DFT-PBE run on Li in P6/mmm finished: ρ_calc = 0.57 g/cm3, E_coh = 1.60 eV atom⁻¹, N(E_F) = 0.46 per eV per atom; vs lab value: Li (Im-3m): density = 0.534 g/cm³ (specific gravity); Li (phase not stated): cohesive energy = 38.4 kcal/mol (atomization energy of the metal)
DFT (r2SCAN) run on KAgReCl6 in P4_2/mmc finished: net spin moment = 0.00 μ_B/atom
G0W0 with spin-orbit coupling run on CsYTe2 in P63/mmc finished: calculated energy gap = 2.36 eV
DFT (r2SCAN) run on BaGdCuTe3 in Cmcm finished: calculated minimum direct energy gap = 1.13 eV
PBE0 run on KBiF6 in I4/m finished: calculated energy gap = 6.65 eV
r2SCAN+D4 run on Au4Br3Cl in Cmm2 finished: net spin moment = 0.00 μ_B/atom
r2SCAN+rVV10 run on TaI3Br in Cm finished: volume = 34.7 Å³ per atom
PBEsol+DMFT at 600 K with a fixed double counting, paramagnetic run on Mn3AlC in Pm-3m, double counting: fixed, kelvin: 600 finished: calculated paramagnetic-phase band gap from dynamical mean-field theory = 0.0 eV, maximum persistent local magnetic moment along one axis in the paramagnetic state (DMFT) = 2.2 μB, largest instantaneous local magnetic moment along one axis from DMFT = 2.77 μB
HSEsol run on RaSrI4 in Pmn2_1 finished: calculated minimum direct energy gap = 4.20 eV, ρ_calc = 5.51 g/cm3, ΔE vs. competing phases = 19 meV/atom
r2SCAN+rVV10 run on AuS2Br in C2/m finished: ρ_calc = 6.13 g/cm3, ΔE vs. competing phases = 84 meV/atom, E_coh = 2.87 eV atom⁻¹
DFT (r2SCAN) run on K3AuO2 in Ibam finished: net spin moment = 0.00 μ_B/atom
hybrid DFT (HSE06) run on BaCaSe2 in R-3m finished: calculated energy gap = 2.70 eV